crystal & symmetry & case & method & remark & result \\
\hline
Cu$_2$InAlSe$_4$ & I$\bar{4}$ & - & r²SCAN & - & maximum thickness-shear-mode (TSM) coupling coefficient k² 0.4 %; maximum effective transverse piezoelectric coefficient e$_{31}$,f 0.13 C/m²; maximum harvesting FOM (e$_{31}$,f)²/(ε_0ε_r) 0.2 GPa \\
Rb$_2$Cu$_2$TiS$_4$ & P4$_2$/mcm & - & r²SCAN & without LO-TO splitting & highest-frequency Γ mode without LO–TO splitting 445 1/cm \\
Cu$_2$MgIn$_2$S$_5$ & Cm & - & r²SCAN & - & elastic constant C$_{44}$ 32.2 GPa; elastic constant C$_{55}$ 31.9 GPa; elastic constant C$_{66}$ 15.9 GPa; elastic constant C$_{15}$ -3.4 GPa; elastic constant C$_{25}$ -6.1 GPa; elastic constant C$_{35}$ 10.6 GPa \\
breithauptite (NiSb) & - & - & PBEsol + spin-orbit coupling & - & T$_c$ assuming an effective Coulomb repulsion μ* of 0.10 0.00 K; T$_c$ assuming an effective Coulomb repulsion μ* of 0.16 0.00 K \\
Mg$_2$FeNbO$_6$ & R3 & 300 K & r²SCAN+U & - & lattice thermal conductivity κ$_L$ of an individual 100 nm crystallite along the a axis 5.0 W/(m K); lattice thermal conductivity along the b axis within a single 100 nm grain 5.0 W/(m K); lattice thermal conductivity κ$_L$ of an individual 100 nm crystallite along the c axis 4.7 W/(m K) \\
ZnInAlTe2Se2 & P1 & - & r²SCAN+rVV10 & - & √⟨u²⟩ per Cartesian component for Zn at 0 K 0.050 Å; √⟨u²⟩ per Cartesian component for In at 0 K 0.042 Å; √⟨u²⟩ per Cartesian component for Al at 0 K 0.054 Å; √⟨u²⟩ per Cartesian component for Te at 0 K 0.040 Å; √⟨u²⟩ per Cartesian component for Se at 0 K 0.045 Å \\
ZnWN$_2$ & P6$_3$mc & 300 K & r²SCAN & - & 50% thermal conductivity accumulation frequency at 100 nm grain size 141 1/cm; 90% thermal conductivity accumulation frequency at 100 nm grain size 216 1/cm \\
MnAlSi & I4mm & - & r²SCAN & - & elastic constant C$_{11}$ 344 GPa; elastic constant C$_{12}$ 111 GPa; elastic constant C$_{13}$ 121 GPa; elastic constant C$_{33}$ 310 GPa; elastic constant C$_{44}$ 209 GPa; elastic constant C$_{66}$ 171 GPa \\